crystal, case, method, remark, result
amorphous SiO2 with one OH group to six Si (modelled as Si36O75H6), "reaction Si-O + HBr → Si-Br + H-O of one molecule with one Si-O bond, at one 1.59 Å bond picked as typical, with the attacked Si bonded to 4 O, and the leaving O to 2 Si at an angle of 172° to the bond, before the molecule comes", r²SCAN+rVV10, the glass is a bond-switching model, Bader charge of the attacked Si 3.27 e; Bader charge of the leaving O -1.64 e
amorphous oxide of In and Ga in the atomic ratio 3:1, "O atom (bonded to 4 In; 3.75 Å from the defect) at an O vacancy (charge +2; the missing O was bonded to 4 In; nearest metals In at 2.2 Å, In at 2.4 Å, In at 2.7 Å, In at 2.7 Å and In at 3.3 Å)", LAK on r²SCAN geometries, such values missed their lab check; a learned potential made the glass; includes a lasting rearrangement of the glass, quadrupole coupling C_Q of ¹⁷O -2.48 MHz
monoclinic gallium sesquioxide, "point defect Ta_Ga, charge +1, spin 1/2, on the Ga site with 6 O at a mean 2.00 Å, about Cs symmetry, nucleus: O with 2 Ga at 1.85 to 1.97 Å and 1 Ta at 2.01 Å, 2.01 Å from the atom with the most spin, mean of 2 alike", HSE06, sensitive to the k-mesh, principal ¹⁷O hyperfine value (smallest in size) -4.51 MHz; principal ¹⁷O hyperfine value (middle in size) 7.94 MHz; principal ¹⁷O hyperfine value (largest in size) 9.09 MHz; core-polarization part of the isotropic ¹⁷O hyperfine coupling 0.58 MHz
the reaction N2H4* → NH2NH* + H* on Ru(10-15) precovered with 2.2 tmm per nm², "1.35 nm² cell, tmm: trimethylenemethane", rev-vdW-DF2, this method missed its lab check on clean surfaces' barriers; the layer has a lower arrangement that the search missed; counts from the reactant's rearranged layer; the search may have missed a lower arrangement of the layer; any barrier to entering the layer is left out, energy of the transition state relative to the gas-phase reactant -1.21 eV